With HSE06 on r²SCAN geometries, we obtain for an In atom (bonded to 4 O; to 5 O without the defect; 2.53 Å from the defect) at an O vacancy (charge +2; the missing O was bonded to 2 In and 2 Zn; nearest metals Zn at 1.6 Å, Zn at 1.9 Å, In at 2.5 Å, In at 2.6 Å and Ga at 3.0 Å) in amorphous InGaZnO₄ cooled from the melt at 270 K/ps (remark: such values missed their lab check, which had only other elements; a learned potential made the glass; includes a lasting rearrangement of the glass) a QCC C_Q for In-115 of 249 MHz.